Computed values

Q: What does r2SCAN+rVV10 give for a surface Cu atom (bonded to 9 Cu, and to Br and Zr of the adsorbate; 0.1 Å above the adsorbate-free surface's top heavy atom; one of 2 alike) beside intact adsorbed ZrBr4 on adsorbate-free Cu(111) (adsorbed at an areal density of 1.14/nm²)?
A: The smallest bonded Cu–Cu distance is 2.52 Å, the longest Cu–Cu bond length is 2.63 Å, the surface–adsorbate Cu–Br bond length is 2.58 Å and the surface–adsorbate Cu–Zr bond length is 3.23 Å.